DFT results

Crystal & Space group & Functional & Remark & net magnetization [μB/atom] \\
\hline
SrNdAlGeO6 & P4/n & r2SCAN & 4f moments left out & 0.0 \\
W4Pt2C3 & P63/mmc & r2SCAN & - & 0.0 \\
BaMgAl & P4/nmm & r2SCAN & - & 0.0 \\
LiBaMgGaSiN4 & P42 & r2SCAN+rVV10 & - & 0.0 \\